Computed values

1. Co<sub>2</sub>AlSiGe in Cm: PBEsol+DMFT largest lasting moment of a d shell in the paramagnet 0.070 μB, largest instantaneous moment of a d shell 1.303 μB, mass enhancement of the quasiparticles 1.212
2. sodium silver indium telluride (NaAgIn<sub>2</sub>Te<sub>4</sub>) in I-42m: LMBJ electron effective mass 0.17 electron masses
3. NbCrPt6 in P4/mmm, Fe substituting for Cr, 1 in 4: PET-OMat-S (machine-learned potential) substitution energy 0.25 eV
4. Cu<sub>11</sub>Al intermetallic in P-62m: PBEsol calculated band gap 0.00 eV
5. TiSi in Cmcm, (010) surface, 4.7 Å film: LDA (remark: doubtful: it includes the strain energy of another functional's geometry) surface energy 1.91 J/m²
6. RaMg2S3 in Immm, (010) surface, 5.2 Å film: HSE06 calculated smallest direct gap 3.808 eV
7. SrPt2Zn4 in P42/mnm, neutral Pt vacancy, 28-atom cell, from the pure elements: r2SCAN formation energy 2.00 eV
8. calcium gallium germanide (Ca<sub>3</sub>Ga<sub>2</sub>Ge<sub>2</sub>) in Immm, (100) facet, 10.1 Å film: r2SCAN work function 3.79 eV
9. hafnium titanium zirconium oxide (Hf<sub>3</sub>TiZr<sub>4</sub>O<sub>4</sub>) in P3m1: r2SCAN bulk modulus 179 GPa
10. Ca2ZnGa6 in C2/m: HSE06 density of states within about 0.4 eV of the Fermi level 0.277 states/eV per atom
11. In<sub>2</sub>Ga<sub>2</sub>P<sub>3</sub>Sb in P3m1, Ge on the P site (Ge<sub>P</sub>) (site 1 of 3), 1 in 12: PBEsol (remark: doubtful) substitution energy 0.99 eV
12. tantalum niobium molybdenum silicide (TaNb<sub>2</sub>Mo<sub>2</sub>Si<sub>10</sub>) in Fmmm: r2SCAN+D3(BJ) volume 13.9 Å³ per atom
13. Bi<sub>2</sub>O<sub>2</sub>Se in C2/c: HSE06 calculated smallest direct gap 2.162 eV
14. magnesium niobium oxide (Mg<sub>2</sub>Nb<sub>2</sub>O<sub>7</sub>) in C2/m, (110) facet, 15.5 Å film: HSE06 calculated band gap 4.65 eV
15. rubidium platinum sulfide (RbPt<sub>2</sub>S<sub>3</sub>) in R-3m, Ag on the Pt site (Ag<sub>Pt</sub>) (6-fold site), 1 in 8: PET-OMat-S (machine-learned potential) substitution energy 2.17 eV
16. La<sub>3</sub>Pt<sub>2</sub>In<sub>3</sub> intermetallic in P-62m, (10-10) facet, 20.2 Å film: r2SCAN+SOC (remark: doubtful: it includes the strain energy of another functional's geometry) surface energy 1.15 J/m²